Task: estimate the B2GP-PLYP-D3(BJ)//ωB97X-D3(BJ) result for the gas-phase dissociative electron attachment e⁻ + InMe2(NMe3) → InMe(NMe3) + CH3⁻ (remark: not checked against measurements).
Answer: thermochemical onset at 0 K 1.24 eV